{"formula": "amorphous mixed oxide of indium, gallium and zinc in the atomic proportions 4:1:1", "case": "In atom (bonded to 6 O; 3.97 Å from the defect) at an O vacancy holding two H (charge 0; as two H on metals; the missing O was bonded to 3 In and 1 Ga; nearest metals In at 2.2 Å, In at 2.2 Å, In at 2.2 Å, Ga at 2.3 Å and In at 3.1 Å)", "xc": "r2SCAN meta-GGA", "remark": "not checked against measurements; a learned potential made the glass; with the core hole its sign may differ", "initial-state In 1s core-level binding energy shift relative to the In average in the defect-free film [eV]": 0.14, "initial-state In 1s core-level shift (CLS) from the same atom's binding energy in the pristine structure [eV]": 0.05}
{"formula": "nitrided SiO₂/4H-SiC (polar faces)", "case": "C atom (bonded to 1 H at 1.10 Å and 3 Si at 1.92 to 2.15 Å; 2.2 Å from the defect's centre; 0.9 Å into the amorphous SiO2 from the interface at the Si face (0001) of 4H-SiC) at an O vacancy (charge +2; 2.0 Å into the amorphous SiO2 from the interface at the Si face (0001) of 4H-SiC) in a stack", "xc": "r2SCAN ΔSCF on HSE06 geometries", "remark": "atoms' shifts narrowly missed their lab check; one small model of the interface; atoms move off their sites", "C 1s core-level shift relative to the same atom in the defect-free structure [eV]": 0.91}